DFT results

crystal & symmetry & functional & formation energy per atom [eV per atom] \\
\hline
Cu$_{3}$FeO$_{6}$ & Ia$\bar{3}$, #206 & r²SCAN+U & -0.74 \\
CoCu$_{2}$GeAs$_{3}$ & Imm2, #44 & r²SCAN+rVV10 & 0.09 \\